First-principles data

We ran LAK on hexagonal HfB2 (under +1.6% of biaxial strain in the (0001) plane) and found that its density of states within about 0.4 eV of the Fermi energy is 0.084 states/eV per atom.

We ran PBEsol on a neutral N_C center in trigonal Hf2Zr2CN3 (P-3m1, no. 164) (32-atom cell) and found that its density of states within about 0.4 eV of the Fermi energy is 0.261 states/eV per atom.